DFT results

We ran r2SCAN+rVV10 on CsRbSnCl6 (P312) and found that its computed least direct gap is 3.51 eV and its computed band gap with spin-orbit coupling is 3.49 eV.
We ran r2SCAN on La2MnNi9 (P4/mmm) and found that its quadrupole coupling size (Mn) is 3.72 MHz and its highest NQR line (Mn) is 1.12 MHz.
We ran r2SCAN on HfGa2Al6 (C2/m) and found that its colour CIELAB (L*) is 89, its colour CIELAB (a*) is 0.00, its colour CIELAB (b*) is -1 and its colour CIELAB (C*) is 1.
We ran r2SCAN+U shifted to the HSE06 gap on NiNb2O6 (P-1) and found that its onset of direct absorption at 1 per μm is 4.32 eV, its computed onset above band gap is 0.19 eV, its onset of direct absorption at 10 per μm is 4.97 eV, its direct absorption at 589 nm is 0.00 per μm and its efficiency of an ideal solar cell 0.5 μm thick by direct absorption is 0.0 %.
When YPd5Al2 (I4/mmm) is calculated with r2SCAN, the colour CIELAB (L*) is 74, the colour CIELAB (a*) is 0.00, the colour CIELAB (b*) is -4 and the colour CIELAB (C*) is 4.
When Y2ZrTe4 (C2/m) is calculated with r2SCAN+rVV10, the computed band gap with spin-orbit coupling is 0.00 eV.
We ran HSE06 on CrNb2O6 (C2/c) and found that its computed least direct gap is 2.79 eV.
We ran HSE06 on BiRuO4 (P21/c) and found that its computed least direct gap is 1.45 eV.
We ran r2SCAN on Cr2CoB2 (P4/mbm) and found that its elastic constant (C11) is 444 GPa, its elastic constant (C12) is 99.5 GPa, its elastic constant (C13) is 197 GPa, its elastic constant (C33) is 426 GPa, its elastic constant (C44) is 229 GPa and its elastic constant (C66) is 210 GPa.
When Sr3Pd2Pt7 (R-3m) is calculated with r2SCAN, the mean Bader basin volume (Sr) is 16.7 Å³, the mean Bader basin volume (Pd) is 17.5 Å³ and the mean Bader basin volume (Pt) is 20.8 Å³.
When LaTaN2 (Pnma) is calculated with r2SCAN, the nearest neighbours (Ta–N) is 2.12 Å and the nearest neighbours (La–N) is 2.56 Å.
When K2PaMoO6 (I4/mmm) is calculated with HSE06, the sizes of the largest moments within atomic spheres (Mo) is 0.48 μB.
We ran r2SCAN on Ag2Al5 (R-3m) and found that its unscreened plasma energy of free electrons is 7.96 eV, its least unscreened plasma energy over polarisations is 7.55 eV, its lowest plasmon is 14.61 eV, its plasmonic quality −ε1/ε2 at 633 nm is 1.2, its sunlight absorbed by an opaque piece is 17 % and its daylight through a 10 nm film is 12 %.
When Ba2Ni (P63mc) is calculated with r2SCAN+rVV10, the states at the Fermi level is 0.45 per eV per atom.
We ran r2SCAN on Zr2Ag3 (P4/nmm) and found that its mean Bader charge (Zr) is 1.19 e and its mean Bader charge (Ag) is -0.76 e.
When Zr2PtZn (P4/mmm) is calculated with r2SCAN, the quadrupole coupling size (Zn) is 5.90 MHz and the highest NQR line (Zn) is 1.77 MHz.
We ran r2SCAN shifted to the HSE06 gap with spin–orbit coupling on RbLi3Pa4O12 (Im-3) and found that its onset of direct absorption at 10 per μm is 5.64 eV, its direct absorption at 589 nm is 0.00 per μm and its efficiency of an ideal solar cell 0.5 μm thick by direct absorption is 0.0 %.
We ran r2SCAN on NaPu(CO3)2 (Pmc21) and found that its mean electron effective mass is 45.00 electron masses.
We ran r2SCAN shifted to the HSE06 gap on K3La3ZrO8 (R-3m) and found that its onset of direct absorption at 1 per μm is 5.07 eV, its computed onset above band gap is 0.06 eV, its onset of direct absorption at 10 per μm is 5.69 eV, its direct absorption at 589 nm is 0.00 per μm and its efficiency of an ideal solar cell 0.5 μm thick by direct absorption is 0.0 %.
We ran HSE06 on Pb7Cl2F12 (P-6) and found that its computed band gap is 5.39 eV.
When AgMgAlCl6 (P-31c) is calculated with r2SCAN, the mean Bader basin volume (Ag) is 20.0 Å³, the mean Bader basin volume (Mg) is 5.5 Å³, the mean Bader basin volume (Al) is 4.2 Å³ and the mean Bader basin volume (Cl) is 28.4 Å³.
We ran r2SCAN on WFeNiIr (I-4m2) and found that its net magnetic moment is 0.67 μB per atom.
When In2Ir2O7 (Fd-3m) is calculated with r2SCAN, the Curie temperature is 247 K, the mean field temperature is 344 K, the Curie Weiss temperature is 344 K and the magnon bandwidth is 226 meV.
We ran r2SCAN+rVV10 on RbNa2Te2 (P21/m) and found that its interband ε2 (3 eV) is 2.7 and its interband ε2 (5 eV) is 6.7.